{"formula": "HfGeSi4N8", "sg": "Pm", "xc": "PBEsol", "remark": "doubtful: the cell and its end members may not have kept one structure", "mixing energy relative to GeSi2N4 and HfSi2N4 in the P21/m structure [meV atom⁻¹]": 32.80}